BeMg3S4 in R3m, #160
functional: Boltzmann equation in the hybrid HSE06
wave-like tunneling fraction of κL at 300 K from the Boltzmann transport equation with HSE06: 20.73 %
κph anisotropy ratio (max/min, 300 K, HSE06-BTE): 1.05
HSE06 lattice thermal conductivity along the least conductive direction at 300 K: 2.40 W/(m·K)
HSE06-BTE average phonon linewidth normalized by frequency at 300 K: 7.02 %
average lattice thermal conductivity at 300 K from the Boltzmann transport equation (HSE06): 2.42 W/(m·K)

Pt3Pb2Sb in Cmcm
functional: r²SCAN
mass density: 14.16 g/cc
energy relative to competing phases: -10 meV per atom
electronic density of states at the Fermi level N(EF): 0.37 per eV per atom

AlWC2 in P63/mmc, #194
functional: r²SCAN
magnetic moment: 0.00 μB/atom

Sc2Se2S in R-3m, #166
functional: r²SCAN+rVV10
atomic volume: 22.9 Å³ per atom

Mo3BaS3 in P63/m, #176
functional: r²SCAN
K0: 67 GPa

ordered CuBSe1.5S0.5 in C2, #5
functional: r²SCAN
calculated smallest direct gap: 1.66 eV

ordered La2Sn1.5Ge0.5O7 in R-3m, #166
functional: r²SCAN
mass density: 6.71 g/cc
energy relative to competing phases: 31 meV per atom
cohesive energy: 5.92 eV/atom

Mo2TaS6 in P63/mcm, #193
functional: linear response in r²SCAN
electron-phonon coupling strength: 0.45

AlCr(BO3)2 in R-3
functional: r²SCAN
elastic shear modulus: 140 GPa
Young's modulus: 346 GPa

Pd4CuO5 in P42/m, #84
functional: r²SCAN+U
remark: the magnetic order is undecided
magnetic moment: 0.10 μB/atom

Ti9Mg7N16 in R-3m, #166, double counting: following, bands: r2scan, kelvin: 600, wavelength: 5000
functional: r²SCAN+DMFT at 600 K with no U on the anions, paramagnetic, from the conductivity under 0.5 eV
DMFT plasma energy from the partial conductivity sum rule with a cutoff of 0.5 eV: 2.73 eV

bismuth ferrite (BiFeO3) in Cm, #8
functional: r²SCAN+U
ΔHf: -1.53 eV/atom